Simulation summary

According to HSE06 hybrid DFT, Ta₂Nd₂O₇Cl₂ [C2/m] has an atomic volume of 14.7 Å³ per atom.
At the r2SCAN meta-GGA level, Al₆In₁₇YO₃₆ [P1] shows a total magnetic moment per atom of 0.00 μ_B/atom.
At the r2SCAN+rVV10 level, Sm2MgSe4 [Fd-3m] shows a bulk modulus of 56 GPa.
At the r2SCAN+rVV10 level, CaC₂S₂O₆F₆ [R-3] shows a D_calc of 2.28 g/cm3, an E_hull (compound itself excluded from the hull) of 152 meV atom⁻¹ and an energy of cohesion of 4.59 eV/atom.
According to r2SCAN meta-GGA, HgNi₂Sm₂ [Cmmm] has an E_f of -0.46 eV/atom.
According to r2SCAN meta-GGA, Cu7Ag2 [I4/mmm] has a D_calc of 9.54 g/cm3, an E_hull (compound itself excluded from the hull) of 55 meV atom⁻¹, an energy of cohesion of 3.61 eV/atom and a DOS at the Fermi level of 0.28 per eV per atom.
According to r2SCAN meta-GGA, InAuLa [P-62m] has a shear modulus of 35 GPa and an elastic modulus of 91 GPa.
According to r2SCAN+rVV10, GdAuTe2 [P-421m] has a bulk modulus of 49 GPa.
At the r2SCAN meta-GGA level, the (1 1 1) WNbB surface [Cmcm] shows a surface formation energy of 3.27 J m-2.
At the r2SCAN meta-GGA level, the (1 0 0) trirutile Ta₂FeO₆ surface shows a surface formation energy of 1.15 J m-2.
According to r2SCAN meta-GGA, Pt₅CaSi₁₂ [C2/m] has a D_calc of 7.46 g/cm3, an E_hull (compound itself excluded from the hull) of 34 meV atom⁻¹, an energy of cohesion of 5.28 eV/atom and a DOS at the Fermi level of 0.16 per eV per atom.
At the r2SCAN meta-GGA level, the (111) surface of TiReB [Cmcm] shows a work function Φ of 4.64 eV.
At the HSE06+D3 level, Sn₂Sb₂Te₄S [P-3m1] shows a calculated direct band gap of 0.16 eV, a bandgap calculated with spin–orbit coupling (SOC) of 0.15 eV, a D_calc of 6.54 g/cm3 and an E_hull (compound itself excluded from the hull) of 29 meV atom⁻¹.
According to r2SCAN meta-GGA, a dilute Ge dopant in InHf₃N [Cmcm] has a solution energy of Ge relative to its pure element of -1.38 eV, an E_sol(Ge) at the solubility limit of 0.50 eV and a misfit volume of Ge of -7.7 Å^3.
According to HISS, MgCN2 [R-3m] has a calculated HISS band gap of 5.73 eV and an offset of the lowest direct gap above the band gap calculated with HISS of 0.75 eV.
According to r2SCAN meta-GGA, MnMo₄Ta₅ [C2/m] has an atomic volume of 16.4 Å³ per atom.
At the r2SCAN+U level, a neutral Vac_O center in CoBaO₂ [P3₁21] shows a change in net magnetic moment per vacancy of 0.00 μ_B.
At the r2SCAN meta-GGA level, a dilute P dopant in CuLaCaSi₃ [Fmmm] shows a solution energy of P relative to its pure element of -1.33 eV, an E_sol(P) at the solubility limit of 0.90 eV, a misfit volume of P of -4.5 Å^3 and a heat of solution at saturation minus that from the element of 2.23 eV.
At the r2SCANh level, Na4MgSi2Se6 [C2] shows a calculated band gap of 3.88 eV. As measured, Na4MgSi2Se6 (C2) has a band gap of 2.85 eV (monoclinic).
At the rev-vdW-DF2 level, Sc₂Se₂S [R-3m] shows a total magnetic moment per atom of 0.00 μ_B/atom.
According to r2SCAN meta-GGA, the (021) surface of Mn5Ir [Cmmm] has a work function Φ of 3.80 eV.
At the r2SCAN meta-GGA level, Al₃Hf₃C [Fd-3m] shows an E_f of -0.59 eV/atom.
According to r2SCAN meta-GGA, Al₄ZnBa₃ [P6₃mc] has a shear modulus of 17 GPa and an elastic modulus of 44 GPa.
According to r2SCAN meta-GGA, Ga₁₆PdCo₄₇ [Fmm2] has a total magnetic moment per atom of 1.20 μ_B/atom.
At the r2SCAN+rVV10 level, Na3Mg2In3 [P-62m] shows a total magnetic moment per atom of 0.00 μ_B/atom.
According to r2SCAN+U, Ti₇MnSi₈O₂₈ [P1] has an E_f of -3.10 eV/atom.
According to optB86b-vdW, LuSeBr [Pmmn] has a D_calc of 6.35 g/cm3 and an E_hull (compound itself excluded from the hull) of -1 meV atom⁻¹.
At the r2SCAN+rVV10 level, Pb₃SrK₈Cl₁₆ [C2/m] shows a D_calc of 3.09 g/cm3, an E_hull (compound itself excluded from the hull) of 15 meV atom⁻¹ and an energy of cohesion of 3.51 eV/atom.
According to DFT-LDA, the (1 1 1) CdRh₂La₂ surface [P4/mbm] has a surface formation energy of 1.12 J m-2.
At the r2SCAN meta-GGA level, Mo4N3 [C2/m] shows an E_f of -0.40 eV/atom.
At the r2SCAN+D4 level, the (20-25) HfAg₂Br₆ surface [R-3] shows a surface formation energy of 0.19 J m-2.
According to r2SCAN meta-GGA, Sc2BiS [R-3m] has a total magnetic moment per atom of 0.00 μ_B/atom.